[r2SCAN meta-GGA] Sr2Pd5Cu5 (space group Pmmm): hyperbolic bandwidth = 0.00 eV, average interband ε₂ between 800 and 2500 nm = 24
[r2SCAN meta-GGA] wilkmanite (Ni3Se4): hyperbolic bandwidth = 0.00 eV, average interband ε₂ between 800 and 2500 nm = 36
[r2SCAN meta-GGA] CuSb (space group Cmcm): hyperbolic bandwidth = 1.44 eV, average interband ε₂ between 800 and 2500 nm = 26
[r2SCAN meta-GGA] sudburyite (PdSb): hyperbolic bandwidth = 0.00 eV, average interband ε₂ between 800 and 2500 nm = 36
[r2SCAN meta-GGA] Sr2CuAu4Zn3 (space group P-4m2): hyperbolic bandwidth = 0.00 eV, average interband ε₂ between 800 and 2500 nm = 33
[r2SCAN meta-GGA] Ca2Pd3In (space group R-3m): hyperbolic bandwidth = 0.00 eV, average interband ε₂ between 800 and 2500 nm = 39
[r2SCAN meta-GGA] CaAu2Zn2Ga2 (space group R-3m): hyperbolic bandwidth = 0.00 eV, average interband ε₂ between 800 and 2500 nm = 41
[r2SCAN meta-GGA] Ta2Ni3Si (space group R-3m): hyperbolic bandwidth = 0.00 eV, average interband ε₂ between 800 and 2500 nm = 43
[r2SCAN meta-GGA] Sc4Pd3Sn (space group R-3m): hyperbolic bandwidth = 0.00 eV, average interband ε₂ between 800 and 2500 nm = 28
[r2SCAN meta-GGA] CaAgAl4 (space group C2/m): hyperbolic bandwidth = 0.00 eV, average interband ε₂ between 800 and 2500 nm = 60
[r2SCAN meta-GGA] Sc6Ir5Cu (space group Immm): hyperbolic bandwidth = 0.00 eV, average interband ε₂ between 800 and 2500 nm = 54
[r2SCAN meta-GGA] In8Bi (space group I4/mmm): hyperbolic bandwidth = 0.00 eV, average interband ε₂ between 800 and 2500 nm = 86